Simulation summary

r2SCAN+rVV10 with PBEsol's Born charges and ε∞ gives Sn-substituted rutile TiO$_2$ (1 Sn_Ti per 8-f.u. cell) ((101) layer strained to match RuO$_2$ in plane, space group P-1, indexed on the ideal rutile cell, single domain, fixed lattice vectors, 0 K) (remark: this method missed its lab check; functionals disagree on whether it's polar; for one orientation of the dopants; undoped rutile TiO2 comes out much too soft) an effective out-of-plane k value over ±1 MV/cm of 199, an out-of-plane induced polarization at 1 MV/cm of 17.52 μC/cm2 and an out-of-plane energy storage density at 1 MV/cm of 6.71 J/cm³.
LDA predicts that perovskite-phase SrTiO$_3$ with Ba occupying 3 of the Sr sites in 4 formula units (lowest arrangement found, (001) film at +1% biaxial strain, space group Pmm2, pseudocubic axes a ≤ b, single domain at 0 K and fixed strain) (remark: the same calculation in r2SCAN+rVV10 missed its lab check; for one orientation of the dopants; the cell is polar, so this may be a frozen ferroelectric's response; omits the quantum motion that keeps real SrTiO3 non-polar) has an effective out-of-plane k value over ±1 MV/cm of 150, an out-of-plane induced polarization at 1 MV/cm of 13.22 μC/cm2 and an out-of-plane energy storage density at 1 MV/cm of 5.48 J/cm³.
r2SCAN+rVV10 with PBEsol's Born charges and ε∞ predicts that Ti-site co-substituted SrTiO$_3$ perovskite (1 Zn + 2 Ta, 8-f.u. cell) (0 K clamped monodomain response, lowest-energy atomic arrangement found, zero-stress geometry in P1, axes a$_{pc}$ ≤ b$_{pc}$ ≤ c$_{pc}$) (remark: this method missed its lab check; the cell is polar, so this may be a frozen ferroelectric's response; its symmetry isn't settled; omits the quantum motion that keeps real SrTiO3 non-polar) has a differential permittivity along a averaged over fields from −1 to +1 MV/cm of 123, an induced polarization along the a axis at 1 MV/cm for the stiffer field polarity of 10.65 μC/cm2, a stored energy density at 1 MV/cm along a (stiffer field polarity) of 4.48 J/cm³, a change in a-axis polarization from 0 to 1 MV/cm for the field polarity with the larger response of 10.99 μC/cm2 and an energy storage density (ESD) at 1 MV/cm in the softer of the ±a directions of 4.60 J/cm³.
LDA gives rock-salt MgO with 1 Be for Mg in 16 formula units ((111) film clamped to the lattice of NbN, space group Cm, pseudocubic axes a ≤ b ≤ c, single domain at 0 K and fixed strain) (remark: not checked against measurements; r2SCAN+rVV10 misses the rise in permittivity seen in real (Be,Mg)O films) an effective out-of-plane k value over ±1 MV/cm of 12.0, an out-of-plane induced polarization at 1 MV/cm of 0.97 μC/cm2 and an out-of-plane energy storage density at 1 MV/cm of 0.49 J/cm³.
LDA predicts that a rutile-based superlattice of TiO$_2$ and ZrO$_2$ layered parallel to the (110) plane (1 and 1 cation planes in turn, stress-free, space group Pc, the ideal rutile cell's axes a ≤ b, single domain at 0 K and fixed strain) (remark: the same calculation in r2SCAN+rVV10 missed its lab check; the cell is polar, so this may be a frozen ferroelectric's response; undoped rutile TiO2 comes out much too soft) has a secant permittivity along the layer normal between ±1 MV/cm of 52.4, an out-of-plane polarisation induced by a field of 1 MV/cm of 4.55 μC/cm2 and a stored energy density at an out-of-plane field of 1 MV/cm of 2.27 J/cm³.
PBEsol predicts that TiO$_2$ in the anatase structure ((001) film clamped to the lattice of CaRuO3, space group I41/amd, the ideal anatase cell's axes a ≤ b, single domain at 0 K and fixed strain) (remark: the same calculation in r2SCAN+rVV10 missed its lab check) has an effective out-of-plane k value over ±1 MV/cm of 29.1, an out-of-plane induced polarization at 1 MV/cm of 2.49 μC/cm2 and an out-of-plane energy storage density at 1 MV/cm of 1.25 J/cm³.
PBEsol predicts that Y-doped anatase TiO$_2$ with 1 Y on the Ti sublattice and 1 H at interstitial sites per 8 f.u. (lowest in energy of the arrangements tried, relaxed to σ$_{ij}$ = 0, P1 space group, ideal anatase frame with a ≤ b, one domain, fixed-strain response at 0 K) (remark: the same calculation in r2SCAN+rVV10 missed its lab check; the cell is polar, so this may be a frozen ferroelectric's response) has a dielectric constant along b between fields of ±1 MV/cm of 75.6, an induced polarization ΔP$_b$ at 1 MV/cm (E ∥ b, polarity with the weaker response) of 5.62 μC/cm2, a volumetric capacitive energy density at 1 MV cm⁻¹ along b, for the field sign giving the smaller induced polarization of 2.44 J/cm³, a change in polarization on applying 1 MV/cm along the softer of the ±b directions of 7.59 μC/cm2 and an energy storage density at 1 MV/cm along b, in the softer direction of 3.04 J/cm³.
PBEsol predicts that Sr-site co-doped Ruddlesden-Popper Sr$_2$TiO$_4$ (1 La + 1 Na per 4-formula-unit cell) (lowest arrangement found, stress-free, space group Cm, the ideal Ruddlesden-Popper cell's axes a ≤ b, single domain at 0 K and fixed strain) (remark: the same calculation in r2SCAN+rVV10 missed its lab check; the cell is polar, so this may be a frozen ferroelectric's response) has a differential permittivity along a averaged over fields from −1 to +1 MV/cm of 68.7, a field-induced polarization along a at 1 MV/cm of 6.00 μC/cm2 and an energy stored per unit volume at 1 MV/cm in the a direction of 2.97 J/cm³.
PBEsol gives anatase TiO2 ((001) film clamped to the lattice of SrVO3, space group I41/amd, the ideal anatase cell's axes a ≤ b, single domain at 0 K and fixed strain) (remark: the same calculation in r2SCAN+rVV10 missed its lab check) an effective out-of-plane k value over ±1 MV/cm of 29.1, an out-of-plane induced polarization at 1 MV/cm of 2.48 μC/cm2 and an out-of-plane energy storage density at 1 MV/cm of 1.24 J/cm³.
PBEsol predicts that rutile TiO2 with 4 Sn for Ti in 8 formula units (one quasi-random cell, stress-free, space group Cm, the ideal rutile cell's axes a ≤ b, single domain at 0 K and fixed strain) (remark: the same calculation in r2SCAN+rVV10 missed its lab check; the cell is polar, so this may be a frozen ferroelectric's response; undoped rutile TiO2 comes out much too soft) has an effective k value along c over ±1 MV/cm of 45.2, an induced polarization at 1 MV/cm in the stiffer direction along the c axis of 3.90 μC/cm2, an electrostatic energy density stored under a c-axis field of 1 MV/cm in the stiffer sense of 1.93 J/cm³, a change in c-axis polarization on applying 1 MV/cm along c with the softer polarity of 3.93 μC/cm2 and a capacitive energy density at a c-axis field of 1 MV/cm (dielectrically softer polarity) of 1.96 J/cm³.
LDA gives the 8-formula-unit anatase TiO$_2$ cell containing 2 Ga_Ti and 2 Cl_O (lowest in energy of the arrangements tried, relaxed to σ$_{ij}$ = 0, P21 space group, ideal anatase frame with a ≤ b, one domain, fixed-strain response at 0 K) (remark: the same calculation in r2SCAN+rVV10 missed its lab check; the anatase cell is probably only metastable) a dielectric constant along b between fields of ±1 MV/cm of 29.0, an induced polarization ΔP$_b$ at 1 MV/cm (E ∥ b, polarity with the weaker response) of 2.47 μC/cm2, a volumetric capacitive energy density at 1 MV cm⁻¹ along b, for the field sign giving the smaller induced polarization of 1.23 J/cm³, a change in polarization on applying 1 MV/cm along the softer of the ±b directions of 2.49 μC/cm2 and an energy storage density at 1 MV/cm along b, in the softer direction of 1.24 J/cm³.
PBEsol gives perovskite-phase SrTiO$_3$ with Sn occupying 6 of the Ti sites in 8 formula units (single SQS cell clamped at its stress-free shape and volume, P21 space group, pseudocubic setting with a ≤ b ≤ c, one domain, T = 0 K) (remark: not checked against measurements; omits the quantum motion that keeps real SrTiO3 non-polar) a differential permittivity along a averaged over fields from −1 to +1 MV/cm of 25.2, a field-induced polarization along a at 1 MV/cm of 2.15 μC/cm2 and an energy stored per unit volume at 1 MV/cm in the a direction of 1.07 J/cm³.
PBEsol gives Ruddlesden-Popper Ca3Hf2O7 ((001) film at +2% biaxial strain, space group Cmc21, the ideal Ruddlesden-Popper cell's axes a ≤ b, single domain at 0 K and fixed strain) (remark: not checked against measurements) an effective out-of-plane k value over ±1 MV/cm of 18.8, an out-of-plane induced polarization at 1 MV/cm of 1.58 μC/cm2 and an out-of-plane energy storage density at 1 MV/cm of 0.79 J/cm³.
PBEsol predicts that BaZrO$_3$ with the perovskite structure ((110)-oriented film under 0% biaxial strain, space group P-1, pseudocubic axes with a ≤ b, single domain, 0 K, constant strain) (remark: not checked against measurements; its symmetry isn't settled) has an effective out-of-plane k value over ±1 MV/cm of 54.9, an out-of-plane induced polarization at 1 MV/cm of 4.77 μC/cm2 and an out-of-plane energy storage density at 1 MV/cm of 2.40 J/cm³.
LDA predicts that TiO$_2$ in the anatase structure ((001) film clamped to the lattice of LaNiO3, space group I41/amd, the ideal anatase cell's axes a ≤ b, single domain at 0 K and fixed strain) (remark: the same calculation in r2SCAN+rVV10 missed its lab check) has an effective out-of-plane k value over ±1 MV/cm of 27.4, an out-of-plane induced polarization at 1 MV/cm of 2.34 μC/cm2 and an out-of-plane energy storage density at 1 MV/cm of 1.17 J/cm³.
r2SCAN+rVV10 with PBEsol's Born charges and ε∞ gives rutile TiO$_2$ ((100) film clamped to the lattice of RhO2, space group Pnn2, the ideal rutile cell's axes, single domain at 0 K and fixed strain) (remark: this method missed its lab check; the cell is polar, so this may be a frozen ferroelectric's response; undoped rutile TiO2 comes out much too soft) an effective out-of-plane k value over ±1 MV/cm of 156, an out-of-plane induced polarization at 1 MV/cm of 13.76 μC/cm2 and an out-of-plane energy storage density at 1 MV/cm of 7.01 J/cm³.
LDA predicts that rutile TiO$_2$ codoped with 1 Nd_Ti and 1 Ta_Ti per 8 f.u. (lowest-energy arrangement identified, unstressed, P1, a ≤ b in the ideal rutile setting, single-domain constant-strain response at 0 K) (remark: the same calculation in r2SCAN+rVV10 missed its lab check; functionals give different forms of the rutile cell; the cell is polar, so this may be a frozen ferroelectric's response; undoped rutile TiO2 comes out much too soft) has an effective k value along c over ±1 MV/cm of 111, an induced polarization at 1 MV/cm in the stiffer direction along the c axis of 8.43 μC/cm2, an electrostatic energy density stored under a c-axis field of 1 MV/cm in the stiffer sense of 3.96 J/cm³, a change in c-axis polarization on applying 1 MV/cm along c with the softer polarity of 11.13 μC/cm2 and a capacitive energy density at a c-axis field of 1 MV/cm (dielectrically softer polarity) of 5.54 J/cm³.
PBEsol gives CaTiO$_3$ with the perovskite structure (single-domain (001) film, 0% biaxial epitaxial strain, Pnma, a$_{pc}$ ≤ b$_{pc}$, at 0 K and constant strain) (remark: the same calculation in r2SCAN+rVV10 missed its lab check; r2SCAN+rVV10 overestimates undoped CaTiO3's permittivity) an effective out-of-plane k value over ±1 MV/cm of 206, an out-of-plane induced polarization at 1 MV/cm of 18.14 μC/cm2 and an out-of-plane energy storage density at 1 MV/cm of 5.44 J/cm³.
PBEsol gives perovskite SrZrO3 ((001) film at +1% biaxial strain, space group Pnma, pseudocubic axes a ≤ b, single domain at 0 K and fixed strain) (remark: not checked against measurements) an effective out-of-plane k value over ±1 MV/cm of 36.9, an out-of-plane induced polarization at 1 MV/cm of 3.17 μC/cm2 and an out-of-plane energy storage density at 1 MV/cm of 1.58 J/cm³.
LDA predicts that rutile TiO2 with 1 Al for Ti and 1 F for O in 8 formula units (lowest arrangement found, (110) film clamped to the lattice of RuO2, space group Cm, the ideal rutile cell's axes a ≤ b, single domain at 0 K and fixed strain) (remark: the same calculation in r2SCAN+rVV10 missed its lab check; the cell is polar, so this may be a frozen ferroelectric's response; undoped rutile TiO2 comes out much too soft) has an effective out-of-plane k value over ±1 MV/cm of 139, an induced OOP polarization at 1 MV/cm (dielectrically stiffer sense) of 9.55 μC/cm2 and an out-of-plane W$_{st}$ at 1 MV/cm (stiffer field polarity) of 4.39 J/cm³.
PBEsol predicts that Lu-doped anatase TiO$_2$ with 2 Lu substituting for Ti and 1 oxygen vacancy per 16 formula units (lowest in energy of the arrangements tried, relaxed to σ$_{ij}$ = 0, P1 space group, ideal anatase frame with a ≤ b, one domain, fixed-strain response at 0 K) (remark: the same calculation in r2SCAN+rVV10 missed its lab check; functionals disagree on whether it's polar; seems to include a switch that may be irreversible; the cell is polar, so this may be a frozen ferroelectric's response) has a differential permittivity along a averaged over fields from −1 to +1 MV/cm of 72.7, an induced polarization along the a axis at 1 MV/cm for the stiffer field polarity of 4.65 μC/cm2, a stored energy density at 1 MV/cm along a (stiffer field polarity) of 2.19 J/cm³, a change in a-axis polarization from 0 to 1 MV/cm for the field polarity with the larger response of 8.05 μC/cm2 and an energy storage density (ESD) at 1 MV/cm in the softer of the ±a directions of 2.30 J/cm³.
LDA gives an anatase TiO$_2$ supercell of 8 formula units with 1 Gd and 1 Ta substituting for Ti (lowest in energy of the arrangements tried, relaxed to σ$_{ij}$ = 0, P1 space group, ideal anatase frame with a ≤ b, one domain, fixed-strain response at 0 K) (remark: the same calculation in r2SCAN+rVV10 missed its lab check; the cell is polar, so this may be a frozen ferroelectric's response) a dielectric constant along b between fields of ±1 MV/cm of 69.1, an induced polarization ΔP$_b$ at 1 MV/cm (E ∥ b, polarity with the weaker response) of 5.94 μC/cm2, a volumetric capacitive energy density at 1 MV cm⁻¹ along b, for the field sign giving the smaller induced polarization of 2.65 J/cm³, a change in polarization on applying 1 MV/cm along the softer of the ±b directions of 6.12 μC/cm2 and an energy storage density at 1 MV/cm along b, in the softer direction of 2.76 J/cm³.
r2SCAN+rVV10 with PBEsol's Born charges and ε∞ gives Al-doped anatase TiO$_2$ with 2 Al on the Ti sublattice and 2 H at interstitial sites per 8 f.u. (lowest in energy of the arrangements tried, relaxed to σ$_{ij}$ = 0, P21 space group, ideal anatase frame with a ≤ b, one domain, fixed-strain response at 0 K) (remark: this method missed its lab check) a dielectric constant along b between fields of ±1 MV/cm of 36.1, an induced polarization ΔP$_b$ at 1 MV/cm (E ∥ b, polarity with the weaker response) of 3.10 μC/cm2, a volumetric capacitive energy density at 1 MV cm⁻¹ along b, for the field sign giving the smaller induced polarization of 1.53 J/cm³, a change in polarization on applying 1 MV/cm along the softer of the ±b directions of 3.13 μC/cm2 and an energy storage density at 1 MV/cm along b, in the softer direction of 1.57 J/cm³.
PBEsol gives perovskite SrTiO3 with 1 Hf for Ti in 8 formula units (stress-free, space group R3, pseudocubic axes a ≤ b ≤ c, single domain at 0 K and fixed strain) (remark: the same calculation in r2SCAN+rVV10 missed its lab check; seems to include a switch that may be irreversible; the cell is polar, so this may be a frozen ferroelectric's response; omits the quantum motion that keeps real SrTiO3 non-polar) an effective k value along c over ±1 MV/cm of 241, an induced polarization at 1 MV/cm in the stiffer direction along the c axis of 6.23 μC/cm2, an electrostatic energy density stored under a c-axis field of 1 MV/cm in the stiffer sense of 2.87 J/cm³, a change in c-axis polarization on applying 1 MV/cm along c with the softer polarity of 36.22 μC/cm2 and a capacitive energy density at a c-axis field of 1 MV/cm (dielectrically softer polarity) of 3.20 J/cm³.
r2SCAN+rVV10 with PBEsol's Born charges and ε∞ predicts that SrSnO$_3$ with the perovskite structure ((001)-oriented film under -1% biaxial strain, space group P21/m, pseudocubic axes with a ≤ b, single domain, 0 K, constant strain) (remark: not checked against measurements) has an effective out-of-plane k value over ±1 MV/cm of 16.4, an out-of-plane induced polarization at 1 MV/cm of 1.36 μC/cm2 and an out-of-plane energy storage density at 1 MV/cm of 0.68 J/cm³.
PBEsol predicts that TiO$_2$ in the anatase structure (pseudomorphic (001) layer, biaxial strain ε$_∥$ = +0.5%, I41/amd, indexed on the ideal anatase cell with b ≥ a, one domain, constant-strain conditions at 0 K) (remark: the same calculation in r2SCAN+rVV10 missed its lab check) has an effective out-of-plane k value over ±1 MV/cm of 29.4, an out-of-plane induced polarization at 1 MV/cm of 2.52 μC/cm2 and an out-of-plane energy storage density at 1 MV/cm of 1.26 J/cm³.
LDA predicts that perovskite-phase SrTiO$_3$ with Ba occupying 3 of the Sr sites in 4 formula units (lowest arrangement found, (111) film clamped to the lattice of SrRuO3, space group Pm, pseudocubic axes a ≤ b ≤ c, single domain at 0 K and fixed strain) (remark: the same calculation in r2SCAN+rVV10 missed its lab check; for one orientation of the dopants; seems to include a switch that may be irreversible; the cell is polar, so this may be a frozen ferroelectric's response; omits the quantum motion that keeps real SrTiO3 non-polar) has an effective out-of-plane k value over ±1 MV/cm of 312, an induced OOP polarization at 1 MV/cm (dielectrically stiffer sense) of 10.14 μC/cm2 and an out-of-plane W$_{st}$ at 1 MV/cm (stiffer field polarity) of 4.31 J/cm³.
PBEsol predicts that a (110) superlattice of rutile TiO2 and ZrO2 (3 and 1 cation planes in turn, stress-free, space group Pm, the ideal rutile cell's axes a ≤ b, single domain at 0 K and fixed strain) (remark: the same calculation in r2SCAN+rVV10 missed its lab check; the rutile cell can't hold a distortion that may lower it; functionals give different space groups; the cell is polar, so this may be a frozen ferroelectric's response; undoped rutile TiO2 comes out much too soft) has a secant permittivity along the layer normal between ±1 MV/cm of 111, an out-of-plane polarisation induced by a field of 1 MV/cm of 9.70 μC/cm2 and a stored energy density at an out-of-plane field of 1 MV/cm of 4.65 J/cm³.
LDA gives LaYbO$_3$ with the perovskite structure (single-domain Pnma phase at 0 K, lattice fixed at its stress-free parameters, a ≤ b ≤ c in pseudocubic notation) (remark: not checked against measurements) a differential permittivity along a averaged over fields from −1 to +1 MV/cm of 37.1, a field-induced polarization along a at 1 MV/cm of 3.20 μC/cm2 and an energy stored per unit volume at 1 MV/cm in the a direction of 1.61 J/cm³.
LDA predicts that Gd-doped anatase TiO$_2$ with 2 Gd substituting for Ti and 1 oxygen vacancy per 12 formula units (lowest in energy of the arrangements tried, relaxed to σ$_{ij}$ = 0, P1 space group, ideal anatase frame with a ≤ b, one domain, fixed-strain response at 0 K) (remark: the same calculation in r2SCAN+rVV10 missed its lab check; the anatase cell is partly reconstructed) has a dielectric constant along b between fields of ±1 MV/cm of 27.9, an induced polarization ΔP$_b$ at 1 MV/cm (E ∥ b, polarity with the weaker response) of 2.37 μC/cm2, a volumetric capacitive energy density at 1 MV cm⁻¹ along b, for the field sign giving the smaller induced polarization of 1.18 J/cm³, a change in polarization on applying 1 MV/cm along the softer of the ±b directions of 2.39 μC/cm2 and an energy storage density at 1 MV/cm along b, in the softer direction of 1.19 J/cm³.
r2SCAN+rVV10 with PBEsol's Born charges and ε∞ predicts that rutile TiO2 with 1 Zr for Ti in 8 formula units ((001) film at +2% biaxial strain, space group C2, the ideal rutile cell's axes a ≤ b, single domain at 0 K and fixed strain) (remark: this method missed its lab check; functionals disagree on how polar it is; the cell is polar, so this may be a frozen ferroelectric's response; undoped rutile TiO2 comes out much too soft) has an effective out-of-plane k value over ±1 MV/cm of 178, an out-of-plane induced polarization at 1 MV/cm of 15.69 μC/cm2 and an out-of-plane energy storage density at 1 MV/cm of 7.71 J/cm³.
LDA predicts that BaSnO$_3$ with the perovskite structure ((001)-oriented film under -1% biaxial strain, space group I4/mcm, pseudocubic axes with a ≤ b, single domain, 0 K, constant strain) (remark: not checked against measurements; functionals give different space groups) has an effective out-of-plane k value over ±1 MV/cm of 20.2, an out-of-plane induced polarization at 1 MV/cm of 1.70 μC/cm2 and an out-of-plane energy storage density at 1 MV/cm of 0.86 J/cm³.